First-principles data

compound, space group, case, method, result
monoclinic Mn2Fe3Al4, C2/m, -, r²SCAN, volume 13 Å³/atom
tetragonal Ni4FeS4, I-42m, -, r²SCAN, crystal density 5.17 g/cc; decomposition energy (negative if stable) 56 meV per atom; cohesive energy 4.31 eV/atom; total DOS at the Fermi energy 0.60 per eV per atom
rhombohedral Y4As3, R-3m, -, r²SCAN, shear modulus of elasticity 35 GPa; tensile modulus 89 GPa
WMo2O6, P42/mnm, (100) surface, r²SCAN+U+rVV10, specific surface energy 1.8 J/m2